{"formula": "tetragonal RuCaBN", "sg": "P4/nmm", "xc": "r2SCAN meta-GGA", "volume [Å³ per atom]": 13.0}
{"formula": "monoclinic OsMo₂Ti₈", "sg": "C2/m", "xc": "r2SCAN meta-GGA", "volume [Å³ per atom]": 16.2}